Relaxed structures from a DFT study of Ga on Si's site near the interface of amorphous SiO2 on amorphous InGaZnO4

They can include metastable forms and reference structures, such as a clean host or a free molecule. Learned potentials proposed many of the starting structures, and made any amorphous part.

A periodic cell (Ga21In20O150Si34Zn20, charge -1), relaxed in r2SCAN:
245
Lattice="11 0 0 0 11 0 0 0 26.3236" pbc="T T T"
O 6.889 4.536 0.009
Si 9.318 10.065 0.113
O 4.753 10.286 0.071
O 7.626 9.96 0.174
O 9.761 0.543 0.423
O 6.723 1.882 0.39
O 1.556 7.467 0.519
Zn 8.841 2.136 0.636
O 4.646 3.751 0.564
Zn 0.469 5.774 0.601
Ga 6.283 0.149 0.73
O 2.175 2.502 0.728
O 2.094 10.432 0.802
In 5.421 5.787 0.956
O 9.566 6.017 1.01
O 6.677 7.446 1.16
O 10.004 9.031 1.184
In 8.663 7.554 1.945
Ga 0.927 8.713 1.916
Zn 2.996 3.881 1.995
In 1.897 1.005 2.2
O 9.026 3.246 2.188
O 1.066 4.732 2.204
O 6.074 10.784 2.489
O 4.302 5.4 2.683
Zn 4.634 9.377 2.711
O 2.708 8.456 2.826
Ga 10.677 3.622 2.867
O 5.996 2.854 3.148
O 10.947 7.473 3.094
O 0.737 10.244 3.134
O 0.414 2.005 3.283
O 3.522 10.926 3.297
O 3.122 2.525 3.433
Zn 7.857 2.512 3.51
O 8.175 8.564 3.688
Ga 5.567 4.518 3.797
Zn 3.661 6.995 3.751
O 7.026 5.646 3.9
Zn 0.795 5.909 3.939
Zn 7.407 10.298 3.888
In 5.036 1.209 3.995
O 8.565 0.835 4.245
O 5.141 8.21 4.239
Ga 2.255 9.858 4.151
O 10.352 4.54 4.495
In 10.656 0.618 4.66
In 9.97 8.197 4.812
O 2.425 6.147 4.937
Zn 6.832 7.416 4.886
Ga 2.57 2.225 5.186
O 6.136 10.873 5.264
O 1.773 0.561 5.363
In 8.401 4.968 5.394
O 7.312 3.167 5.536
O 4.775 4.61 5.451
O 2.677 9.01 5.689
O 10.631 9.848 5.777
O 4.285 1.921 5.884
O 8.594 6.984 5.857
Zn 5.008 9.307 5.967
O 0.205 6.997 6.099
O 1.858 3.599 6.214
O 10.154 1.87 6.311
Zn 10.887 3.674 6.341
Ga 3.16 4.99 6.305
In 7.97 1.272 6.362
Ga 1.909 7.541 6.515
Ga 5.631 3.523 6.732
O 6.214 7.939 6.921
In 1.996 10.494 7.249
O 9.471 4.792 7.277
O 3.037 6.413 7.446
O 8.203 10.492 7.406
Ga 10.034 6.633 7.526
Ga 4.509 0.964 7.636
O 6.151 1.834 7.553
O 6.618 4.928 7.619
O 4.233 10.146 7.56
Zn 10.072 9.826 7.655
O 4.002 3.918 7.891
Ga 7.524 8.836 7.852
O 2.736 1.307 8.079
O 1.562 8.629 8.146
O 9.226 8.133 8.279
Zn 10.389 1.684 8.369
O 8.511 2.251 8.399
Zn 5.671 6.632 8.382
O 0.326 0.007 8.493
Ga 2.426 3.03 8.525
Ga 7.978 4.051 8.582
O 0.584 3.277 8.766
O 0.377 6.164 8.789
Ga 6.813 1.476 9.334
In 2.288 7.009 9.405
O 4.36 7.663 9.498
O 5.037 0.731 9.603
O 6.862 9.091 9.56
Ga 10.788 4.694 9.694
In 4.78 9.638 9.781
O 6.625 3.308 9.874
Zn 4.855 4.17 9.87
O 8.945 4.922 9.908
Zn 0.991 9.778 10.067
O 3.183 3.047 10.269
O 6.258 6.084 10.411
O 3.46 5.588 10.549
O 7.716 0.683 10.704
In 8.424 9.652 10.82
O 2.884 10.227 10.782
O 10.366 10.399 10.953
O 1.405 8.065 11.083
In 3.367 1.204 11.162
Ga 7.907 5.827 11.221
Ga 4.77 6.772 11.338
O 9.745 2.534 11.439
O 0.514 5.01 11.364
Zn 2.353 4.301 11.529
O 8.945 7.293 11.625
In 7.654 2.592 11.737
Ga 10.669 0.99 11.898
O 1.38 1.66 11.971
O 4.788 8.632 11.988
O 5.584 2.146 12.108
In 0.172 6.955 12.377
Zn 10.415 3.935 12.625
O 7.66 4.56 12.551
O 7.583 9.546 12.712
In 2.713 8.967 12.754
O 4.607 6.013 13.046
O 3.598 1.081 13.297
O 2.616 4.256 13.428
O 2.158 6.923 13.423
O 9.971 0.196 13.522
Si 5.159 1.516 13.546
Zn 8.498 7.963 13.467
Ga 5.759 9.247 13.505
O 10.357 8.477 13.626
Zn 7.934 0.214 13.653
O 10.138 5.622 13.67
O 5.958 0.108 13.8
O 1.365 10.15 13.79
O 8.062 2.13 13.916
Si 3.229 5.735 13.862
In 1.97 2.234 14.026
O 0.021 2.895 14.098
Si 10.83 9.927 14.176
In 6.819 3.943 14.441
O 6.731 7.913 14.414
O 4.088 9.199 14.533
O 5.316 2.601 14.704
Ga 9.55 2.468 15.021
Si 9.677 5.517 15.217
O 8.823 4.153 15.463
O 3.442 5.719 15.476
O 8.657 6.763 15.529
O 6.28 5.504 15.56
Si 7.008 6.898 15.659
O 10.334 9.956 15.737
O 2.148 2.128 16.025
Si 4.032 9.71 16.086
O 10.98 5.563 16.157
O 5.379 10.563 16.351
O 9.832 1.473 16.458
O 2.741 10.589 16.47
O 7.915 10.719 16.607
Si 9.534 10.934 16.754
O 4.46 3.763 17.028
Si 3.632 5.14 16.968
Si 2.476 1.057 17.142
O 6.594 7.588 17.057
O 4.106 8.487 17.14
Si 6.513 0.173 17.297
O 6.325 1.789 17.379
O 2.134 4.938 17.599
Si 0.597 5.432 17.63
Si 4.979 2.542 17.925
Si 5.197 7.558 17.883
O 3.799 1.447 18.027
O 4.475 6.124 17.962
O 1.288 0.943 18.235
O 0.544 6.922 18.289
O 10.002 10.609 18.272
O 10.658 4.435 18.508
O 6.398 10.596 18.813
Si 10.963 0.641 19.074
O 10.083 1.974 19.37
O 5.382 3.104 19.402
O 5.666 8.105 19.35
O 2.574 8.056 19.633
Si 1.121 7.333 19.727
Si 10.382 3.492 19.789
Si 5.806 9.621 19.944
O 3.147 4.028 20.43
O 4.278 9.949 20.404
O 0.136 8.357 20.505
O 0.391 10.994 20.487
O 1.298 5.984 20.592
O 0.694 3.446 20.726
Si 4.726 3.838 20.66
O 9.152 4.072 20.704
O 5.316 5.333 20.886
Si 3.306 8.762 20.903
Si 1.787 4.544 21.105
O 6.679 9.754 21.292
Si 0.607 9.667 21.354
O 4.049 7.598 21.765
O 2.153 9.454 21.796
O 4.969 2.974 22.008
Si 5.039 6.369 22.093
Si 8.836 3.931 22.282
O 6.49 6.952 22.447
O 7.548 2.996 22.527
O 1.953 4.697 22.699
O 10.794 9.81 22.72
Si 6.72 10.338 22.817
O 6.057 0.811 22.918
O 8.906 8.009 22.859
Si 6.109 2.413 23
O 10.163 3.391 23.027
O 8.543 5.377 23.017
O 8.302 10.57 23.134
Si 7.866 6.848 23.24
O 4.41 5.521 23.353
Si 9.418 9.45 23.429
Si 2.95 5.033 23.908
O 6.052 9.338 23.873
O 5.783 2.903 24.512
Si 10.577 3.413 24.598
O 2.392 6.322 24.734
O 0.75 2.328 24.831
O 2.987 3.667 24.789
O 7.596 6.892 24.848
O 9.7 9.393 25.009
O 3.005 0.904 25.125
O 2.846 9.063 25.085
O 10.917 4.907 25.185
Si 2.26 2.348 25.438
O 9.146 3.146 25.354
In 8.719 5.242 25.665
Si 2.767 7.555 25.722
In 6.199 8.428 25.667
Si 3.157 10.458 25.904
Si 5.95 3.207 26.093
O 4.319 7.265 26.212

A periodic cell (Ga21In20O150Si34Zn20, net moment 1 μB), relaxed in r2SCAN:
245
Lattice="11 0 0 0 11 0 0 0 26.3236" pbc="T T T"
O 6.904 4.536 0.009
Si 9.314 10.072 0.127
O 4.759 10.288 0.064
O 7.624 9.965 0.21
O 9.775 0.546 0.427
O 6.738 1.884 0.4
O 1.561 7.474 0.511
Zn 8.856 2.148 0.599
O 4.661 3.743 0.561
Zn 0.462 5.783 0.591
Ga 6.281 0.156 0.737
O 2.18 2.51 0.734
O 2.106 10.432 0.81
In 5.415 5.793 0.911
O 9.556 6.025 0.994
O 6.656 7.461 1.141
O 10.007 9.043 1.203
In 8.639 7.563 1.911
Ga 0.929 8.72 1.902
Zn 3.011 3.886 1.98
In 1.907 1.005 2.197
O 9.068 3.218 2.187
O 1.073 4.734 2.199
O 6.058 10.792 2.502
O 4.321 5.404 2.667
Zn 4.625 9.383 2.7
O 2.723 8.461 2.824
Ga 10.707 3.61 2.872
O 10.972 7.477 3.088
O 0.744 10.249 3.148
O 6.019 2.843 3.161
O 0.478 2.02 3.349
O 3.514 10.938 3.331
O 3.158 2.548 3.448
Zn 7.875 2.485 3.48
Zn 3.677 6.992 3.731
O 8.168 8.553 3.678
Ga 5.578 4.515 3.775
O 7.038 5.635 3.901
Zn 0.805 5.91 3.916
Zn 7.409 10.293 3.874
In 5.044 1.213 4.011
O 8.57 0.825 4.244
O 5.148 8.218 4.246
Ga 2.258 9.839 4.154
O 10.379 4.519 4.511
In 10.657 0.609 4.671
In 9.97 8.189 4.788
O 2.44 6.129 4.918
Zn 6.843 7.407 4.873
Ga 2.559 2.216 5.167
O 6.164 10.89 5.287
O 1.763 0.566 5.421
O 4.795 4.586 5.441
In 8.417 4.942 5.375
O 7.312 3.154 5.569
O 2.675 9.008 5.701
O 8.607 6.959 5.847
O 10.575 9.844 5.783
O 4.258 1.892 5.918
Zn 5.027 9.31 5.959
O 0.206 6.989 6.077
O 10.131 1.858 6.325
O 1.893 3.562 6.299
Ga 3.187 4.996 6.271
In 7.949 1.244 6.364
Zn 10.882 3.657 6.351
Ga 1.9 7.532 6.507
Ga 5.669 3.527 6.737
O 6.224 7.95 6.927
O 9.458 4.773 7.287
In 2.014 10.492 7.271
O 3.021 6.392 7.436
Ga 10.011 6.626 7.488
O 8.172 10.518 7.502
Ga 4.539 0.975 7.63
O 6.164 1.844 7.604
O 4.245 10.16 7.561
O 6.624 4.925 7.65
Zn 10.047 9.828 7.664
O 4.045 3.926 7.892
Ga 7.526 8.833 7.882
O 1.556 8.62 8.143
O 2.784 1.287 8.264
Zn 5.66 6.611 8.341
O 9.218 8.117 8.269
Zn 10.386 1.665 8.367
Ga 2.409 3.088 8.409
O 8.518 2.229 8.461
O 0.333 10.996 8.488
Ga 7.981 4.038 8.606
O 0.567 3.27 8.734
O 0.365 6.162 8.76
Ga 6.879 1.466 9.402
In 2.27 6.994 9.389
O 4.348 7.633 9.452
O 6.826 9.056 9.591
O 5.083 0.702 9.663
Ga 10.779 4.691 9.66
In 4.768 9.599 9.723
Zn 4.871 4.15 9.842
O 6.645 3.292 9.924
O 8.945 4.931 9.928
Zn 0.874 9.685 10.01
O 3.12 3.113 10.227
O 6.231 6.062 10.393
O 3.455 5.613 10.581
In 3.166 1.134 10.717
O 2.844 10.113 10.681
O 7.688 0.696 10.875
O 10.205 10.258 10.854
In 8.288 9.545 10.961
O 1.346 8.026 11.064
Ga 7.884 5.848 11.206
O 0.54 4.993 11.315
Ga 4.762 6.758 11.304
O 1.119 1.388 11.439
O 9.79 2.533 11.412
Zn 2.381 4.327 11.533
O 8.854 7.345 11.656
Ga 10.38 0.828 11.838
In 7.722 2.671 11.838
O 4.728 8.525 12.006
O 5.625 2.598 12.342
In 0.12 6.933 12.345
Zn 10.65 3.833 12.644
O 7.564 4.663 12.567
In 2.662 8.994 12.682
O 3.349 1.257 12.855
O 7.489 9.513 12.909
O 4.588 5.789 13.072
O 9.832 0.061 13.449
Si 4.884 1.568 13.384
O 2.201 6.971 13.398
O 5.691 0.172 13.505
O 2.453 4.322 13.461
Ga 5.679 9.189 13.527
O 10.255 5.515 13.624
Zn 8.456 7.904 13.584
O 10.35 8.409 13.634
Zn 7.736 0.255 13.722
O 1.296 10.186 13.657
O 8.044 2.1 13.908
O 0.157 2.553 13.942
In 5.919 4.19 13.882
Si 3.15 5.756 13.904
Si 10.787 9.891 14.132
In 2.204 2.384 14.334
O 6.534 7.702 14.361
O 4.029 9.235 14.512
O 4.631 2.557 14.645
Ga 9.575 2.456 14.949
Si 9.741 5.478 15.173
O 8.605 6.683 15.328
O 9.084 4.093 15.539
O 6.329 5.247 15.525
O 3.45 5.698 15.492
Si 6.952 6.698 15.579
O 10.363 9.922 15.706
O 0.013 5.791 16.127
Si 4.072 9.745 16.07
O 5.451 10.588 16.215
O 2.01 2.159 16.293
O 9.951 1.448 16.37
O 2.799 10.642 16.467
O 7.948 10.785 16.496
Si 9.578 10.945 16.699
Si 3.59 5.153 17.025
O 6.62 7.387 17.001
O 4.385 3.762 17.082
O 4.214 8.525 17.11
Si 6.547 0.21 17.218
Si 2.484 1.023 17.298
O 6.306 1.815 17.315
O 2.08 5.001 17.602
Si 0.552 5.54 17.618
Si 4.993 2.554 17.948
Si 5.255 7.537 17.86
O 4.438 6.154 17.979
O 3.845 1.425 18.107
O 9.975 10.622 18.237
O 0.531 7.001 18.328
O 1.359 0.755 18.42
O 10.604 4.521 18.459
O 6.447 10.594 18.717
Si 10.916 0.619 19.111
O 10.11 2.018 19.274
O 5.763 8.115 19.296
O 5.444 3.131 19.402
O 2.596 8.127 19.608
Si 10.371 3.537 19.721
Si 1.166 7.37 19.75
Si 5.875 9.639 19.883
O 4.348 9.981 20.322
O 3.161 3.955 20.406
O 1.416 6.005 20.567
O 0.188 8.353 20.582
O 0.162 10.998 20.579
O 0.687 3.494 20.652
Si 4.746 3.852 20.653
O 9.15 4.078 20.674
O 5.256 5.379 20.854
Si 3.337 8.848 20.863
Si 1.818 4.536 21.067
O 6.738 9.788 21.236
Si 0.61 9.696 21.4
O 4.063 7.681 21.745
O 2.199 9.611 21.72
O 5.014 3.013 22.009
Si 5.019 6.419 22.066
Si 8.861 3.947 22.258
O 6.491 6.96 22.413
O 7.588 3.002 22.53
O 1.967 4.666 22.669
O 10.885 9.743 22.826
Si 6.785 10.357 22.77
O 6.105 0.823 22.881
O 8.911 8.014 22.852
Si 6.148 2.423 22.99
O 10.197 3.422 23.003
O 8.552 5.389 22.997
O 8.372 10.583 23.083
Si 7.862 6.857 23.214
O 4.391 5.571 23.329
Si 9.447 9.438 23.44
O 6.124 9.359 23.836
Si 2.941 5.05 23.883
O 5.807 2.893 24.509
Si 10.591 3.431 24.577
O 2.366 6.34 24.702
O 0.76 2.346 24.831
O 2.991 3.698 24.796
O 7.576 6.89 24.824
O 9.654 9.371 25.032
O 3.011 0.921 25.135
O 2.841 9.08 25.075
O 10.92 4.923 25.177
O 9.154 3.157 25.323
Si 2.27 2.37 25.437
In 8.722 5.256 25.631
In 6.205 8.445 25.634
Si 2.759 7.563 25.695
Si 3.16 10.467 25.898
Si 5.968 3.205 26.087
O 4.314 7.269 26.173

A periodic cell (Ga21In20O150Si34Zn20, net moment 1 μB), relaxed in HSE06:
245
Lattice="11 0 0 0 11 0 0 0 26.3236" pbc="T T T"
O 4.75 10.301 0.031
Si 9.312 10.07 0.086
O 7.621 9.954 0.174
O 9.751 0.541 0.403
O 6.711 1.883 0.392
O 1.568 7.474 0.521
Zn 8.837 2.141 0.579
O 4.65 3.75 0.553
Zn 0.444 5.795 0.586
Ga 6.27 0.145 0.711
O 2.172 2.482 0.724
O 2.121 10.427 0.812
In 5.401 5.785 0.916
O 9.539 6.033 1.002
O 6.662 7.438 1.108
O 10.003 9.038 1.157
In 8.631 7.595 1.87
Ga 0.944 8.721 1.904
Zn 3 3.862 1.974
In 1.904 0.994 2.197
O 9.051 3.211 2.169
O 1.055 4.72 2.185
O 6.052 10.778 2.475
O 4.319 5.399 2.669
Zn 4.619 9.382 2.727
O 2.726 8.461 2.84
Ga 10.689 3.598 2.853
O 10.983 7.484 3.082
O 0.75 10.246 3.124
O 5.993 2.83 3.188
O 0.437 1.995 3.303
O 3.511 10.933 3.341
O 3.124 2.525 3.439
Zn 7.857 2.483 3.459
O 8.172 8.55 3.645
Ga 5.546 4.5 3.794
Zn 3.669 6.987 3.751
Zn 7.411 10.296 3.849
O 7.007 5.606 3.918
Zn 0.808 5.898 3.888
In 5.033 1.196 4.012
O 8.557 0.834 4.238
Ga 2.244 9.845 4.158
O 5.144 8.211 4.266
O 10.355 4.519 4.482
In 10.641 0.612 4.648
Zn 6.845 7.399 4.847
In 9.962 8.164 4.766
O 2.418 6.137 4.936
Ga 2.557 2.201 5.173
O 6.164 10.883 5.263
O 1.741 0.554 5.392
In 8.409 4.941 5.357
O 4.751 4.571 5.453
O 7.298 3.161 5.588
O 2.647 9.013 5.709
O 10.555 9.835 5.719
O 8.596 6.953 5.812
O 4.256 1.881 5.9
Zn 5.052 9.317 5.982
O 0.194 7.016 6.099
O 1.859 3.562 6.245
In 7.933 1.249 6.348
O 10.114 1.855 6.304
Zn 10.869 3.651 6.309
Ga 3.143 4.974 6.289
Ga 1.899 7.527 6.512
Ga 5.639 3.515 6.732
O 6.235 7.959 6.957
O 9.449 4.783 7.259
In 1.996 10.485 7.251
O 3.01 6.383 7.445
Ga 10.015 6.623 7.497
O 8.184 10.518 7.453
Ga 4.489 0.979 7.649
O 6.125 1.826 7.594
Zn 10.049 9.813 7.595
O 4.249 10.158 7.579
O 6.58 4.911 7.657
O 3.985 3.884 7.901
Ga 7.525 8.859 7.893
O 2.727 1.268 8.153
O 1.583 8.625 8.168
Zn 10.364 1.655 8.335
O 9.212 8.119 8.254
O 8.485 2.232 8.435
Zn 5.673 6.634 8.359
Ga 2.388 3.017 8.476
O 0.311 10.974 8.46
Ga 7.97 4.036 8.56
O 0.557 3.254 8.757
O 0.369 6.16 8.773
Ga 6.803 1.483 9.372
In 2.283 6.992 9.392
O 4.346 7.667 9.488
O 6.851 9.147 9.598
O 5.012 0.742 9.692
Ga 10.788 4.686 9.666
In 4.752 9.646 9.74
Zn 4.816 4.096 9.823
O 6.618 3.312 9.895
O 8.95 4.915 9.878
Zn 0.921 9.707 10.022
O 3.113 3.032 10.264
O 6.291 6.147 10.398
O 3.48 5.579 10.561
O 7.64 0.734 10.826
O 2.874 10.174 10.81
In 8.371 9.692 10.887
O 10.307 10.408 10.901
In 3.186 1.166 11.093
Ga 7.957 5.904 11.136
O 1.39 8.037 11.079
O 0.509 4.997 11.34
Ga 4.776 6.759 11.279
O 9.752 2.541 11.469
Zn 2.345 4.304 11.527
O 8.985 7.333 11.624
In 7.718 2.686 11.736
Ga 10.599 0.956 11.905
O 1.315 1.586 12.005
O 4.743 8.502 12.033
O 5.671 2.662 12.33
In 0.142 6.946 12.337
O 7.7 4.677 12.497
Zn 10.476 3.927 12.668
In 2.684 8.947 12.744
O 7.582 9.469 12.79
O 4.621 5.751 13.05
O 3.651 1.359 13.206
O 2.521 4.21 13.449
O 2.234 6.891 13.366
O 5.899 0.13 13.474
O 9.921 0.121 13.482
Si 5.227 1.589 13.48
Zn 8.533 7.912 13.536
Ga 5.742 9.199 13.486
O 10.414 8.453 13.633
Zn 7.915 0.172 13.678
O 10.218 5.61 13.674
In 6.122 4.373 13.825
O 1.366 10.18 13.776
Si 3.17 5.659 13.873
In 1.838 2.147 14.036
O 7.923 2.09 13.964
O 10.881 2.757 14.1
Si 10.834 9.915 14.174
O 6.635 7.843 14.424
O 4.084 9.26 14.496
O 5.701 2.471 14.805
Ga 9.386 2.574 15.127
Si 9.722 5.544 15.22
O 8.667 6.807 15.404
O 6.339 5.415 15.499
O 3.464 5.66 15.46
O 8.896 4.238 15.571
Si 7.019 6.829 15.637
O 10.349 9.965 15.729
O 2.243 2.047 15.979
Si 4.085 9.715 16.068
O 0.026 5.704 16.152
O 5.414 10.625 16.241
O 9.806 1.469 16.445
O 2.783 10.533 16.523
O 7.919 10.712 16.562
Si 9.535 10.936 16.744
O 4.448 3.72 16.99
Si 3.628 5.106 16.976
O 6.676 7.44 17.084
O 4.254 8.473 17.076
Si 2.504 1.016 17.153
Si 6.524 0.169 17.272
O 6.335 1.768 17.441
O 2.127 4.937 17.579
Si 0.6 5.476 17.629
Si 4.987 2.536 17.942
O 4.477 6.102 17.935
Si 5.264 7.503 17.877
O 3.809 1.437 18.041
O 1.284 0.93 18.2
O 0.572 6.945 18.316
O 9.997 10.616 18.26
O 10.654 4.466 18.477
O 6.398 10.514 18.744
Si 10.962 0.651 19.055
O 10.101 1.996 19.323
O 5.697 8.061 19.343
O 5.361 3.148 19.394
O 2.59 8.063 19.643
Si 10.376 3.514 19.753
Si 1.139 7.349 19.754
Si 5.829 9.584 19.92
O 3.132 4.028 20.449
O 4.31 9.934 20.372
O 0.384 0.015 20.471
O 0.158 8.38 20.517
O 1.311 6.004 20.619
O 0.678 3.474 20.699
Si 4.711 3.857 20.669
O 9.14 4.068 20.668
O 5.286 5.356 20.887
Si 3.319 8.781 20.904
Si 1.773 4.552 21.114
Si 0.623 9.7 21.349
O 6.704 9.756 21.256
O 4.049 7.626 21.781
O 2.175 9.51 21.774
O 4.978 2.986 22
Si 5.022 6.384 22.1
Si 8.835 3.944 22.249
O 7.551 3.013 22.517
O 6.475 6.952 22.459
O 1.928 4.683 22.709
O 10.814 9.825 22.718
O 8.903 8.027 22.828
Si 6.744 10.349 22.778
O 6.074 0.818 22.87
Si 6.12 2.415 22.981
O 10.16 3.41 23.002
O 8.549 5.396 22.96
O 8.323 10.588 23.088
Si 7.875 6.856 23.208
O 4.38 5.53 23.346
Si 9.425 9.462 23.399
O 6.087 9.36 23.848
Si 2.928 5.034 23.907
O 5.788 2.88 24.501
Si 10.564 3.442 24.571
O 2.374 6.322 24.736
O 0.728 2.357 24.834
O 2.971 3.673 24.798
O 7.619 6.894 24.818
O 9.679 9.4 24.983
O 2.967 0.902 25.111
O 2.831 9.068 25.077
O 10.886 4.931 25.17
O 9.132 3.176 25.322
Si 2.24 2.35 25.43
In 6.206 8.426 25.62
In 8.706 5.256 25.655
Si 2.762 7.561 25.708
Si 3.152 10.462 25.887
Si 5.949 3.204 26.075
O 4.317 7.268 26.18
O 6.875 4.54 26.309

A periodic cell (Ga21In20O150Si34Zn20, charge -1), relaxed in HSE06:
245
Lattice="11 0 0 0 11 0 0 0 26.3236" pbc="T T T"
O 6.873 4.539 0
O 4.75 10.308 0.018
Si 9.3 10.062 0.087
O 7.611 9.953 0.17
O 9.738 0.54 0.372
O 6.704 1.883 0.387
O 4.641 3.756 0.546
O 1.559 7.478 0.52
Zn 8.83 2.137 0.603
Zn 0.444 5.794 0.598
Ga 6.264 0.147 0.712
O 2.174 2.49 0.718
O 2.117 10.444 0.8
In 5.4 5.784 0.935
O 9.541 6.038 1.008
O 6.676 7.425 1.112
O 9.992 9.041 1.164
In 8.64 7.589 1.903
Ga 0.935 8.715 1.922
Zn 2.985 3.87 1.99
In 1.898 1.002 2.196
O 9.029 3.22 2.178
O 1.044 4.724 2.19
O 6.051 10.777 2.47
O 4.308 5.396 2.672
Zn 4.618 9.386 2.744
O 2.704 8.464 2.837
Ga 10.671 3.607 2.859
O 10.954 7.483 3.087
O 0.74 10.251 3.115
O 5.977 2.838 3.175
O 0.403 1.989 3.269
O 3.505 10.933 3.321
O 3.099 2.518 3.431
Zn 7.845 2.513 3.499
Zn 3.648 6.989 3.75
O 8.168 8.57 3.652
Ga 5.549 4.507 3.802
O 7.009 5.619 3.906
Zn 0.787 5.903 3.919
Zn 7.398 10.31 3.875
In 5.022 1.2 4.005
O 5.131 8.195 4.249
Ga 2.232 9.864 4.161
O 8.549 0.846 4.258
O 10.34 4.532 4.48
In 10.64 0.623 4.65
In 9.951 8.182 4.785
O 2.409 6.143 4.935
Zn 6.829 7.407 4.857
Ga 2.556 2.211 5.184
O 6.112 10.86 5.244
O 1.746 0.554 5.372
In 8.404 4.971 5.378
O 4.755 4.595 5.456
O 7.311 3.184 5.552
O 2.648 9.013 5.696
O 10.592 9.844 5.72
O 8.579 6.98 5.811
O 4.262 1.902 5.878
Zn 5.016 9.303 5.977
O 0.187 7.016 6.098
O 1.849 3.593 6.195
O 10.147 1.874 6.301
Zn 10.879 3.679 6.329
Ga 3.139 4.983 6.301
In 7.975 1.302 6.369
Ga 1.891 7.542 6.517
Ga 5.63 3.541 6.743
O 6.225 7.955 6.942
O 9.462 4.813 7.266
In 1.997 10.493 7.257
O 2.995 6.398 7.445
O 8.2 10.513 7.38
Ga 10.036 6.639 7.526
Ga 4.496 0.971 7.625
O 6.133 1.846 7.551
O 6.602 4.93 7.643
Zn 10.065 9.832 7.6
O 4.223 10.155 7.561
O 3.982 3.905 7.891
Ga 7.527 8.869 7.852
O 2.727 1.303 8.078
O 9.219 8.142 8.241
O 1.569 8.632 8.155
Zn 10.384 1.686 8.358
O 8.499 2.266 8.386
Zn 5.708 6.657 8.409
Ga 2.417 3.021 8.533
O 0.312 10.996 8.47
Ga 7.974 4.058 8.579
O 0.58 3.284 8.763
O 0.37 6.175 8.796
Ga 6.777 1.505 9.339
In 2.294 7.01 9.402
O 4.359 7.675 9.503
O 5.021 0.734 9.603
O 6.864 9.138 9.557
Ga 10.791 4.702 9.693
In 4.765 9.647 9.768
O 6.621 3.324 9.878
Zn 4.838 4.148 9.859
O 8.95 4.907 9.909
Zn 0.972 9.752 10.062
O 3.164 3.03 10.279
O 6.288 6.133 10.424
O 3.484 5.587 10.53
O 7.72 0.725 10.68
In 8.398 9.725 10.82
O 2.877 10.218 10.775
O 10.352 10.405 10.945
O 1.409 8.042 11.09
In 3.319 1.187 11.161
Ga 7.922 5.818 11.229
Ga 4.78 6.779 11.334
O 0.524 5.006 11.358
O 9.759 2.517 11.467
Zn 2.373 4.326 11.53
O 8.974 7.258 11.648
In 7.681 2.601 11.741
Ga 10.67 0.971 11.926
O 1.376 1.633 12.004
O 4.774 8.633 11.996
O 5.642 2.156 12.115
In 0.161 6.947 12.379
Zn 10.463 3.915 12.636
O 7.66 4.553 12.552
O 7.583 9.556 12.703
In 2.709 8.937 12.76
O 4.591 6.02 13.035
O 3.621 1.127 13.269
O 2.623 4.257 13.429
O 2.153 6.914 13.429
O 9.977 0.164 13.533
Si 5.186 1.528 13.532
Zn 8.501 7.972 13.451
Ga 5.756 9.249 13.503
O 10.365 8.46 13.641
Zn 7.934 0.21 13.695
O 10.168 5.599 13.679
O 5.957 0.107 13.799
O 1.372 10.116 13.795
O 8.092 2.127 13.928
Si 3.229 5.735 13.864
In 1.993 2.242 14.039
O 0.043 2.873 14.117
Si 10.84 9.905 14.19
In 6.847 3.931 14.44
O 6.743 7.928 14.418
O 4.096 9.204 14.534
O 5.348 2.598 14.698
Ga 9.57 2.468 15.04
Si 9.69 5.513 15.217
O 8.84 4.15 15.471
O 6.296 5.505 15.522
O 3.45 5.713 15.474
O 8.666 6.756 15.509
Si 7.021 6.893 15.644
O 10.34 9.943 15.748
O 2.153 2.085 16.027
Si 4.05 9.699 16.089
O 10.98 5.57 16.168
O 5.392 10.556 16.358
O 9.846 1.456 16.464
O 2.759 10.563 16.49
O 7.922 10.728 16.611
Si 9.542 10.923 16.762
O 4.449 3.754 17.029
Si 3.637 5.139 16.966
O 6.619 7.559 17.054
O 4.136 8.467 17.125
Si 2.483 1.03 17.152
Si 6.519 0.174 17.303
O 6.319 1.786 17.39
O 2.138 4.953 17.595
Si 0.6 5.436 17.635
Si 4.971 2.538 17.929
Si 5.222 7.542 17.873
O 3.799 1.439 18.033
O 4.492 6.114 17.953
O 1.3 0.905 18.246
O 0.537 6.921 18.298
O 10.004 10.596 18.278
O 10.67 4.429 18.506
O 6.41 10.594 18.814
Si 10.969 0.625 19.077
O 5.685 8.101 19.335
O 10.104 1.966 19.357
O 5.367 3.104 19.401
O 2.567 8.06 19.626
Si 1.122 7.33 19.73
Si 10.385 3.483 19.779
Si 5.814 9.613 19.934
O 4.286 9.937 20.385
O 3.138 4.008 20.458
O 0.142 8.348 20.515
O 0.376 10.983 20.497
O 1.312 5.98 20.584
O 0.684 3.45 20.731
Si 4.718 3.827 20.666
O 9.142 4.045 20.68
O 5.301 5.323 20.886
Si 3.307 8.762 20.889
Si 1.779 4.542 21.113
O 6.68 9.751 21.281
Si 0.613 9.659 21.359
O 4.044 7.595 21.747
O 2.163 9.462 21.784
O 4.978 2.96 22.004
Si 5.023 6.364 22.084
Si 8.829 3.927 22.259
O 6.47 6.944 22.447
O 7.55 2.99 22.522
O 1.926 4.71 22.705
O 10.81 9.785 22.731
O 8.892 8.007 22.828
Si 6.737 10.336 22.8
O 6.071 0.805 22.913
Si 6.117 2.404 22.995
O 10.152 3.401 23.017
O 8.535 5.381 22.955
O 8.32 10.57 23.096
Si 7.862 6.839 23.208
O 4.382 5.524 23.34
Si 9.415 9.437 23.408
Si 2.929 5.04 23.906
O 6.086 9.337 23.862
O 5.786 2.894 24.505
Si 10.559 3.441 24.586
O 2.384 6.326 24.74
O 0.726 2.358 24.837
O 2.967 3.673 24.783
O 7.605 6.876 24.816
O 9.664 9.371 24.991
O 2.968 0.908 25.098
O 2.832 9.069 25.078
O 10.884 4.933 25.174
O 9.131 3.177 25.341
Si 2.24 2.353 25.428
In 6.206 8.419 25.64
In 8.701 5.255 25.673
Si 2.761 7.566 25.718
Si 3.151 10.47 25.883
Si 5.943 3.207 26.082
O 4.314 7.272 26.198
